DFT results

r2SCAN predicts that Zr₂Ir₄SnSi [C2/m, monoclinic] (2/2 superlattice) has a mean distance from Si to its 9 nearest neighbours of 2.669 Å and a mean distance from Sn to its 9 nearest neighbours of 2.786 Å.
r2SCAN gives Ti₂SiGe [P2₁/c, monoclinic] (2/2 superlattice) a mean distance from Si to its 9 nearest neighbours of 2.591 Å and a mean distance from Ge to its 9 nearest neighbours of 2.634 Å.